Simulation summary

Within r²SCAN-L, the Re-Pd compound RePd12 (#204) is found to have a calculated band gap of 0.00 eV.

Within DFT (PBEsol), TeSe (P63mc) is found to have an average volume per atom of 42.5 Å^3/atom.

NaBi2TaO6 (sodium bismuth tantalum oxide) (#146) (R3 ordering, 50% unlike pairs) was studied in MACE-MPA-0 (machine-learned potential), where its ΔEf equals -2.04 eV/atom.

ordered Hf0.5Zr0.5Si2C3 (#8) ((001)-plane biaxial strain: -1%) was studied in GW (G0W0 from r²SCAN), where its calculated band gap equals 1.01 eV.

Within DFT (PBEsol), Ti2Co3Si (P63/mmc) is found to have a ΔEf of -0.67 eV/atom.

Within r²SCAN0, chalcopyrite ZnGeAs2 is found to have a calculated Eg^dir of 1.812 eV. Measurements on it find a band gap of 1.15 eV.

Within DFT (PBEsol), AuGeSb (#216) (remark: without LO-TO splitting) is found to have a highest Γ-point phonon frequency of 120 cm^-1.

Within MVS, PbZn2SnS4 (lead zinc tin sulfide) (#47) is found to have an electronic density of states near the Fermi level (within about 0.2 eV) of 0.190 states/eV per atom.

Within AK13, Cd5OTe4 (#119) (2 GPa) is found to have an electron effective mass m* of 0.15 m_0.

Within r2SCAN meta-GGA, CoPt7Ge4 (cobalt platinum germanide) (#6) is found to have an electronic density of states near the Fermi level (within about 0.4 eV) of 0.350 states/eV per atom.

Within DFT (PBEsol), Mn5Sn6 (Immm) (on the lattice of Mn5Ga6) is found to have a magnetization M of 0.44 μ_B/atom.

MgAgAlSe3 (Cm) was studied in rSCAN, where its hole effective mass (harmonic mean over directions) equals 0.960 m_0.

Within HSE06 hybrid DFT, BaH4O2Br2 (#12) (in the SrH4O2Br2 lattice) is found to have a calculated Eg^dir of 6.295 eV.

Na6AsPS8 (#6) (+1% uniaxial strain parallel to [001]) was studied in DFT (PBEsol), where its average volume per atom equals 26.2 Å^3/atom.

Co2Ga2Se5 (cobalt gallium selenide) (#164) (1.5 GPa) was studied in DFT-LDA, where its spin polarization near the Fermi level equals -18.39 % and its maximum local spin moment equals 0.513 μB.

Within PBEsol+D3, In2BiAs (indium bismuth arsenide) (#115) is found to have a shear modulus (VRH average) of 17.25 GPa, a Young's modulus (Voigt–Reuss–Hill average) of 46.22 GPa, a C11 of 74.89 GPa, a C12 of 29.50 GPa, a C13 of 39.95 GPa and a C33 of 64.45 GPa.